DFT results

CdBeSe2 (No. 122), carriers: holes by a thermal average over PBEsol's bands (fitted to HSE06's, with spin-orbit coupling) → hole conductivity effective mass (HSE06 bands) 0.726 m0
GaSbO4 (No. 65), (100) facet by DFT-r2SCAN → E_vac − E_VBM 8.1 eV